{"compound": "NbVAs2Te2", "space_group": "C2/c", "method": "PET-OMat-S (machine-learned potential)", "formation energy [eV per atom]": -0.39}
{"compound": "Cr₂Pd₄AgAu", "space_group": "No. 139", "method": "DFT (PBEsol)", "formation energy [eV per atom]": 0.00}